DFT results

wurtzite Al0.67Sc0.33N (0001) film on a Mo(110) bottom contact and under an Al(111) top contact, electrodes shorted, 8 cation planes thick, ordered alloy with zigzag chains of the rarer cation, bcc Mo and fcc Al strained to fit the film, abrupt single-domain model, polarized toward the top interface, at the interface that the polarization points away from
functional: r²SCAN+rVV10
remark: not checked against measurements
Sc(film)–Mo(electrode) contacts per unit interface area: 15.7 per nm²
minimum distance between Sc in the film and Mo in the electrode: 2.74 Å
average Sc–Mo contact length (Sc in the film, Mo in the electrode): 3.28 Å